Computed values

compound  system  theory  remark  result
single N atom inserted into amorphous Ta4N5  in one cell, at the highest saddle of the easiest endless path, with nearby atoms N 1.39, Ta 2.03, Ta 2.07, Ta 2.41 Å away  DFT (r2SCAN)  a learned potential made the glass; no mode is imaginary here, as the unstable one also moves the host  vibrational frequency ν_min of N (lowest of 3 modes, fixed host) 286 cm^-1; N vibrational frequency (host atoms fixed, middle of three modes) 482 cm^-1; vibrational frequency ν_max of N (highest of 3 modes, fixed host) 893 cm^-1
nitrogen interstitial in the subsurface region of Mo(110)  least strongly bound atom of the N adlayer (5.3 nm⁻², 3 per cell), lowest-energy site at a depth of 2.15 to 4.3 Å, other adatoms remaining on the surface  rev-vdW-DF2  -  vibrational wavenumber of N in the frozen host (lowest of its three modes) 410 cm^-1; middle of the three vibrational frequencies of N (host atoms fixed) 454 cm^-1; vibrational wavenumber of N in the frozen host (highest of its three modes) 759 cm^-1
nitrogen interstitial in the subsurface region of Ru(0001)  1.7 N/nm², most stable site at depth ≤ 2.15 Å  rev-vdW-DF2  -  vibrational wavenumber of N in the frozen host (lowest of its three modes) 563 cm^-1; middle of the three vibrational frequencies of N (host atoms fixed) 565 cm^-1; vibrational wavenumber of N in the frozen host (highest of its three modes) 815 cm^-1
an extra N atom in amorphous MoN  in one cell, at the most stable site, with nearby atoms Mo 2.02, Mo 2.04, Mo 2.09, Mo 2.13 Å away  DFT (r2SCAN)  a learned potential made the glass  vibrational frequency ν_min of N (lowest of 3 modes, fixed host) 467 cm^-1; N vibrational frequency (host atoms fixed, middle of three modes) 564 cm^-1; vibrational frequency ν_max of N (highest of 3 modes, fixed host) 613 cm^-1
transition state for N penetration into the Si-terminated ZrSi2(021) surface  axes c < a < b, 1.6 N atoms/nm², between its most stable site up to 2.58 Å deep and that 2.58 to 5.16 Å deep  rev-vdW-DF2  -  lower of the two N vibrational frequencies perpendicular to the path (host atoms fixed) 428 cm^-1; higher frequency of the two N modes orthogonal to the reaction coordinate in a rigid host 684 cm^-1
single N atom inserted into amorphous TiSi  in one cell, at the most stable site, with nearby atoms Si 1.84, Ti 2.01, Ti 2.05, Ti 2.13, Ti 2.18, Ti 2.51 Å away  DFT (r2SCAN)  a learned potential made the glass  vibrational frequency ν_min of N (lowest of 3 modes, fixed host) 331 cm^-1; N vibrational frequency (host atoms fixed, middle of three modes) 550 cm^-1; vibrational frequency ν_max of N (highest of 3 modes, fixed host) 581 cm^-1
the transition state for diffusion of N into the Ir(111) surface  the most weakly bound atom of an adsorbed layer of 5.2 N atoms/nm² (3 per cell), with the others left on the surface, between its most stable site on the surface and that up to 2.15 Å deep  rev-vdW-DF2  -  lower of the two N vibrational frequencies perpendicular to the path (host atoms fixed) 778 cm^-1; higher frequency of the two N modes orthogonal to the reaction coordinate in a rigid host 810 cm^-1
surface-bound atomic nitrogen on platinum (111)  N adlayer at 4.2 at./nm² (2 at./cell), energetically preferred site of the most weakly held atom, rest of the layer still on the surface  rev-vdW-DF2  metastable, as a structure with two adatoms bonded lies lower  vibrational wavenumber of N in the frozen host (lowest of its three modes) 464 cm^-1; middle of the three vibrational frequencies of N (host atoms fixed) 466 cm^-1; vibrational wavenumber of N in the frozen host (highest of its three modes) 517 cm^-1